DFT results

CdHgS3SeZn2 (Amm2) ((100)-plane biaxial strain: +0.75%) was studied in Stillinger-Weber (force field) (remark: without LO-TO splitting), where its top optical phonon equals 428 cm-1.
Within SevenNet-0 (machine-learned potential), C2InSeZr4 (P-6m2) (remark: without LO-TO splitting) is found to have a top optical phonon of 427 cm-1.
Within DFT-LDA, Br2IRb (P63/mmc) (remark: without LO-TO splitting) is found to have a top optical phonon of 216 cm-1.
Within GGA-PBEsol, Al6CoIr2Ti3 (Cmmm) (under an applied pressure of 10 GPa) (remark: without LO-TO splitting) is found to have a top optical phonon of 406 cm-1.
As4In2MgSn (I-42m) (+1.5% biaxial strain parallel to (001), zero out-of-plane strain) was studied in CHGNet 0.3.0 (machine-learned potential) (remark: without LO-TO splitting), where its top optical phonon equals 214 cm-1.
Within PET-OMat-S (machine-learned potential), Ge2PbSi (Pmm2) (remark: without LO-TO splitting) is found to have a top optical phonon of 328 cm-1.
Pb2Si3Sn3 (Amm2) (under an applied pressure of 2 GPa) was studied in DFT-LDA (remark: without LO-TO splitting), where its top optical phonon equals 418 cm-1.
BeTe3Zn2 (P3m1) (under an applied pressure of 2 GPa) was studied in LDA+U (remark: without LO-TO splitting), where its top optical phonon equals 493 cm-1.